bare InP(110), recoil ejection of P from the surface, kick along the outward normal to the P atom, which has 3 P-In bonds to the surface and lies 0.01 Å below the highest atom, 1.47 nm² cell at 0 K by r²SCAN molecular dynamics (remark: not checked against measurements) → outward kinetic energy of escaped phosphorus (estimated, 6.791 eV recoil) 0.51 eV, outward kinetic energy of escaped phosphorus (estimated, 7.885 eV recoil) 1.89 eV